formula & symmetry & case & functional & remark & result \\
\hline
orthorhombic SrHfO₃ & Cmcm & - & DFT (r2SCAN) & - & longest Sr bond length in the first coordination shell 2.671 Å \\
monoclinic SrAl₂O₄ & C2 & biaxially strained by +0.75% in the (010) plane & DFT (r2SCAN) & - & longest Sr bond length in the first coordination shell 2.711 Å; relative change in the (010) interplanar spacing -0.660 % \\
Sr2CrNbO6 & C2/m & +1% uniaxial strain along [010] & hybrid DFT (HSE06) & not the ground state & longest Sr bond length in the first coordination shell 2.962 Å; strain averaged over the two transverse directions -0.234 % \\
SrCu3O4 & Cmmm & -1.5% uniaxial strain along [010] & DFT (r2SCAN) & - & longest Sr bond length in the first coordination shell 2.634 Å; strain averaged over the two transverse directions 0.460 % \\